the reaction Ru(C2H5)Cp(CO)2* + H* → RuCp(CO)2* + C2H6* on Ru(0001)
functional: RPBE//rev-vdW-DF2
ΔE‡ from the separately adsorbed reactants: 1.14 eV

reaction of adsorbed NH with adsorbed O to give adsorbed OH and adsorbed N on the (110) surface of RhAl terminated by both Al and Rh
functional: r2SCAN+rVV10//rev-vdW-DF2
remark: the same calculation in rev-vdW-DF2 missed its lab check
ΔE‡ from the separately adsorbed reactants: 2.30 eV

the reaction Ti(N(CH3)2)* + H* → Ti* + HN(CH3)2* on Si-terminated TiSi(210) (axes b < c < a)
functional: RPBE//rev-vdW-DF2
remark: the saddle is only one stage's, and another may be higher; DFT didn't follow the whole path
ΔE‡ from the separately adsorbed reactants: 1.47 eV

the reaction HI* + O* → OH* + I* on Si-terminated CoSi2(111)
functional: rev-vdW-DF2
remark: this method missed its lab check
ΔE‡ from the separately adsorbed reactants: 0.06 eV

reaction Mo(Cp)* + H* → Mo* + CpH* on Mo/Si-terminated tetragonal MoSi2(110)
functional: rev-vdW-DF2
remark: this method missed its lab check; the saddle has no imaginary mode on a rigid slab; the saddle is only one stage's, and another may be higher; DFT didn't follow the whole path
ΔE‡ from the separately adsorbed reactants: 2.17 eV

surface reaction CH2CHCH2(ads) + O(ads) → CH2CHCH(ads) + OH(ads) on Rh(111)
functional: rev-vdW-DF2
remark: this method missed its lab check
ΔE‡ from the separately adsorbed reactants: 1.48 eV

the reaction MoO2(acac)2* + O* → MoO2(CH3C(O)CC(CH3)O)(acac)* + OH* on Mo(110), acac: acetylacetonate
functional: optB88-vdW//rev-vdW-DF2
remark: the same calculation in rev-vdW-DF2 missed its lab check
ΔE‡ from the separately adsorbed reactants: 1.19 eV

the reaction Mo(N(CH3)2)2* + H* → Mo(N(CH3)2)* + HN(CH3)2* on Si-terminated Mo3Si(110)
functional: optB88-vdW//rev-vdW-DF2
remark: the same calculation in rev-vdW-DF2 missed its lab check; the saddle is only one stage's, and another may be higher; DFT didn't follow the whole path
ΔE‡ from the separately adsorbed reactants: 1.11 eV

step AlI2(ad) + [Co(tmeda)Cl2](ad) → AlClI2(ad) + [Co(tmeda)Cl](ad) at the Al/Co-terminated (110) face of CoAl, tmeda: tetramethylethylenediamine
functional: optB88-vdW//rev-vdW-DF2
remark: the same calculation in rev-vdW-DF2 missed its lab check; a bond is so stretched that an adsorbate may be little more than its pieces; the barrier may be far too high, as the path may not begin at the reactant's lowest pose; further bonds break past the saddle
ΔE‡ from the separately adsorbed reactants: 0.82 eV

reaction Ti(N(CH3)2)2N* + H* → Ti(N(CH3)2)N* + HN(CH3)2* on N/Ti-terminated TiN(100)
functional: rev-vdW-DF2
remark: this method missed its lab check; the saddle is only one stage's, and another may be higher; DFT didn't follow the whole path
ΔE‡ from the separately adsorbed reactants: 1.45 eV

the reaction CH3CHC(O)CHCCC* + O* → CH2CHC(O)CHCCC* + OH* on Ir(211)
functional: rev-vdW-DF2
remark: this method missed its lab check
ΔE‡ from the separately adsorbed reactants: 1.96 eV

Ta(CH3)3Cl2 + Al(CH3)3 → Al(CH3)3Cl + Ta(CH3)3Cl reaction with all species adsorbed on Al-terminated Al3Ta(110)
functional: rev-vdW-DF2
remark: this method missed its lab check; an adsorbed state has a lower form, perhaps behind a barrier; DFT didn't follow the whole path
ΔE‡ from the separately adsorbed reactants: 0.36 eV

TiBr2* + H* → TiBr* + HBr* on the Si-terminated C49-TiSi2(021) surface (lattice parameters a < c < b)
functional: rev-vdW-DF2
remark: this method missed its lab check
ΔE‡ from the separately adsorbed reactants: 1.54 eV

TiCl4 + AlCl2 → AlCl3 + TiCl3 reaction with all species adsorbed on Al-terminated Al3Ti(110)
functional: optB88-vdW//rev-vdW-DF2
remark: the same calculation in rev-vdW-DF2 missed its lab check
ΔE‡ from the separately adsorbed reactants: 0.38 eV

reaction of adsorbed NH3 with adsorbed Cl to form adsorbed NH2 and HCl on the Si-terminated (210) surface of HfSi (lattice constants b < c < a)
functional: rev-vdW-DF2
remark: this method missed its lab check; freeing the products takes more than this barrier; a reactant or product has no intact minimum
ΔE‡ from the separately adsorbed reactants: 2.07 eV

reaction between the adsorbates Ti(N(CH3)2)2Cl2 and Al(CH3)2Cl that leaves Ti(N(CH3)2)2Cl and Al(CH3)2Cl2 bound to the aluminum-terminated (110) face of gamma-TiAl
functional: r2SCAN+rVV10//rev-vdW-DF2
remark: the same calculation in rev-vdW-DF2 missed its lab check; the energy of spin polarization is rev-vdW-DF2's; close to its periodic image, so may depend on the cell's size; the slab's lower magnetic state isn't used; further bonds break past the saddle
ΔE‡ from the separately adsorbed reactants: 0.94 eV